Computed values

Compound; Case; Functional; Remark; Result
o-phase Hf0.5Zr0.5O2(100) on an amorphous SiO2 layer; "Hf atom (bonded to 6 O at 1.93 to 2.57 Å; 4.6 Å from the defect's centre; 1.4 Å into the orthorhombic Hf0.5Zr0.5O2 from the interface) at an O vacancy with added H (charge +3; 1.4 Å into the amorphous SiO2 from the interface) in a stack"; r²SCAN ΔSCF on HSE06 geometries; "atoms' shifts narrowly missed their lab check; one small model of the interface; the alloy is an ordered stand-in; includes a wider rearrangement of the stack; atoms move off their sites; the passivant doesn't stay bonded at the defect; the frozen core made Hf's shifts 21% too large in test molecules"; core-level Hf 4f binding-energy shift (relative to the same atom without the defect) 0.45 eV
HfO2/SiO2 gate stack on Si(110); "Hf atom (bonded to 5 O at 1.94 to 2.18 Å; 2.2 Å from the defect's centre; 0.4 Å into the amorphous SiO2 from the SiO2/HfO2 interface nearest the channel's upper face) at an O vacancy (charge 0; 1.0 Å into the amorphous SiO2 from the SiO2/HfO2 interface nearest the channel's upper face) in a stack"; r²SCAN ΔSCF on HSE06 geometries; "atoms' shifts narrowly missed their lab check; one small model of the interface; a final state kept from drawing electrons into an empty level; the frozen core made Hf's shifts 21% too large in test molecules; includes this model's interface dipole"; core-level Hf 4f binding-energy shift (relative to the mean line inside the amorphous HfO2 without the defect) 0.28 eV